First-principles data

Crystal, Symmetry, Case, Theory, Remark, Result
"dried non-crystalline SiO2 with strained, surface-exposed Si and free OH at an areal density of 1.4 nm⁻²", -, "C atom (bonded to 2 H and 2 C; C-C 1.51 to 1.53 Å) of intact adsorbed BuOH, coverage 0.69 per nm²", PBEsol ΔSCF on r²SCAN+rVV10 geometries, "not checked against measurements; one small patch, and a learned potential made the glass; the surface is metastable, as it has a lower form", "core-level C 1s binding-energy shift (relative to C bonded to 2 H and 2 C in gaseous BuOH, 1.51 and 1.52 Å from its heavy neighbours) 0.92 eV"
the gas-phase dissociation SiMe3(NCO) → SiMe2(NCO) + CH3, -, -, ωB97M-V//ωB97X-D3(BJ), not checked against measurements, bond dissociation energy D_0 4.05 eV
niobium nitride Nb2N, P-31m, interstitial Ni (Ni_i) diffusion, HSE06 on r²SCAN geometries, not checked against measurements; a hybrid on so coarse a k-mesh is unreliable in a metal, barrier to migration parallel to the (001) plane 1.53 eV
SiH2(NHtBu)2 adsorbed on bare InP(110), -, "coverage 0.68 per nm², intact", ωB97M-V//r²SCAN+rVV10, the same calculation in r2SCAN+rVV10 missed its lab check, "adsorption energy, negative when adsorption is favourable -1.48 eV"